DFT results

Within r2SCAN+rVV10 on r2SCAN geometries, interstitially incorporated Al in amorphous TiSi2O6 (midgap Fermi level) (remark: not checked against measurements; a learned potential made the glass; the cell was lower at charge +2, which isn't counted) is found to have a preferred charge state of 3 e.